Calculated properties

At the r²SCAN+rVV10 with HSE06 band edges level, Rh (100) on cubic CdS (100) (remark: this method failed a lab check: a barrier's change between two metals on one substrate) shows an electron barrier height of 0.86 eV and a hole barrier height of 1.25 eV. Experiment gives Rh on CdS a Schottky barrier for electrons of 1 eV (in air).
At the r²SCAN+rVV10 level, PdSb2 (100) on a V3Ge (100) substrate shows an ideal work of separation (W_sep) of 2.81 J/m2, a smallest cross-interface atomic separation of 2.56 Å and a contact potential difference (CPD) of 0.89 eV.
At the DFT-r2SCAN level, TiSi in contact with c-BN (001) shows a γ_int of 3.16 J/m2.
According to r²SCAN+rVV10, Pb3O4 (100) on a Mg3P2 (110) substrate has an ideal work of separation (W_sep) of 1.44 J/m2, a smallest cross-interface atomic separation of 1.69 Å and an interface dipole Δ of -0.09 eV.